Computed values

r2SCAN run on hexagonal GaFe3C2 [#194] finished: bulk modulus = 204 GPa
PBEsol run on hexagonal WCoAs2 [#194] finished: bulk modulus = 202 GPa
PET-MAD-S 1.6 (machine-learned potential) run on rhombohedral Ga3InBSb5 [#160] finished: bulk modulus = 52 GPa
SevenNet-l3i5 (machine-learned potential) run on tetragonal Ni2NbV3 [#123] finished: bulk modulus = 190 GPa
r2SCAN run on tetragonal In2ZnZr3 [#123] finished: bulk modulus = 104 GPa
PET-MAD-S 1.6 (machine-learned potential) run on monoclinic PdNb2Te4 [#12] finished: bulk modulus = 73 GPa
SevenNet-l3i5 (machine-learned potential) run on tetragonal ordered Hf0.75Ti0.25Fe [#123] finished: bulk modulus = 184 GPa
PBEsol run on Fe3Au2 [P4/mmm] finished: bulk modulus = 176 GPa
PET-OMAD-S (machine-learned potential) run on rhombohedral HgZrS2 [#166] finished: bulk modulus = 25 GPa
PBEsol run on orthorhombic ZnHg3Se3Te [#25] finished: bulk modulus = 51 GPa
PET-OMat-S (machine-learned potential) run on Cs2NiIClBr2 [Pm] finished: bulk modulus = 8 GPa
BLYP run on cubic TiP [#225] finished: bulk modulus = 118 GPa
PET-MAD-S 1.6 (machine-learned potential) run on orthorhombic InScY2N4 [#47] finished: bulk modulus = 171 GPa
PET-OMat-S (machine-learned potential) run on orthorhombic Al2NiCo [#51] finished: bulk modulus = 164 GPa
GFN1-xTB (tight binding) run on tetragonal ordered NiGe0.25Si0.75 [#99] finished: bulk modulus = 88 GPa
PET-OMat-S (machine-learned potential) run on hexagonal PdLaLi [#189] finished: bulk modulus = 48 GPa